formula & case & method & remark & result \\
\hline
amorphous In-Ga-Zn-O (In:Ga:Zn = 1:1:2) & Zn atom (bonded to 4 O at 1.91 to 2.02 Å), melt-quench model no. 1, without defects & r2SCAN with semicore states & such values missed their lab check; a learned potential made the glass; the sign means little, as η is near 1 & ⁶⁷Zn NQCC (C_Q) -23.3 MHz \\
amorphous In-Ga-Zn oxide (In:Ga:Zn = 1:3:6) & Zn atom (bonded to 4 O at 1.88 to 2.02 Å), defect-free, quenched sample 3 & LAK on r2SCAN geometries & such values missed their lab check; a learned potential made the glass; the sign means little, as η is near 1 & ⁶⁷Zn NQCC (C_Q) 20.8 MHz \\
InGaZnO4 (amorphous) & Zn atom (neighbours O at 1.97, 2.05, 2.12 and 2.15 Å; H at 1.70 Å; nearest metal Ga at 2.87 Å; 1.7 Å from the defect) at interstitial H (charge -1; as H on metal; nearest metals Zn at 1.7 Å, Ga at 1.9 Å, In at 3.0 Å, In at 3.3 Å and Zn at 3.4 Å) & LAK on r2SCAN geometries & such values missed their lab check; a learned potential made the glass; usually not the lowest form at this charge & ⁶⁷Zn NQCC (C_Q) -13.1 MHz; EFG asymmetry parameter η 0.69 \\
amorphous In-Ga-Zn oxide (In:Ga:Zn = 1:3:2) & Zn atom (bonded to 4 O; 2.36 Å from the defect) at an O vacancy holding one H (charge -1; as H on metal; the missing O was bonded to 3 Ga; nearest metals Ga at 1.4 Å, In at 2.1 Å, Zn at 2.4 Å, Ga at 3.3 Å and Ga at 3.4 Å) & r2SCAN meta-GGA & such values missed their lab check; a learned potential made the glass; metals trap two of the electrons, and in HSE06 such forms are almost never as stable as charge +1 & ⁶⁷Zn NQCC (C_Q) -18.3 MHz; EFG asymmetry parameter η 0.54 \\
amorphous indium zinc oxide with an atomic In:Zn ratio of 1:5 & Zn atom (bonded to 4 O; 3.99 Å from the defect) (the higher in coupling of 2 such) at interstitial H (charge -1; as H on metal; nearest metals Zn at 1.6 Å, Zn at 1.7 Å, Zn at 2.7 Å, Zn at 2.7 Å and Zn at 2.8 Å) & r2SCAN meta-GGA & such values missed their lab check; a learned potential made the glass; usually not the lowest form at this charge & ⁶⁷Zn NQCC (C_Q) 23.4 MHz; EFG asymmetry parameter η 0.58 \\
amorphous indium zinc oxide with an atomic In:Zn ratio of 1:1 & Zn atom (bonded to 4 O at 1.93 to 2.10 Å), melt-quench model no. 1, without defects & LAK on r2SCAN geometries & such values missed their lab check; a learned potential made the glass & ⁶⁷Zn NQCC (C_Q) 25.4 MHz \\
amorphous indium zinc oxide with an atomic In:Zn ratio of 1:3 & Zn atom (bonded to 4 O at 1.94 to 2.02 Å), melt-quench model no. 3, without defects & r2SCAN meta-GGA & such values missed their lab check; a learned potential made the glass & ⁶⁷Zn NQCC (C_Q) 16.1 MHz; EFG asymmetry parameter η 0.78 \\
amorphous In-Ga-Zn-O (In:Ga:Zn = 3:1:2) & Zn atom (bonded to 5 O; 3.48 Å from the defect) at an O vacancy (charge 0; the missing O was bonded to 2 In and 1 Ga; nearest metals In at 1.7 Å, In at 2.3 Å, Ga at 2.4 Å, Ga at 3.1 Å and Zn at 3.5 Å) & r2SCAN meta-GGA & such values missed their lab check; a learned potential made the glass; it may ionize in a larger cell & ⁶⁷Zn NQCC (C_Q) 22.7 MHz; EFG asymmetry parameter η 0.65 \\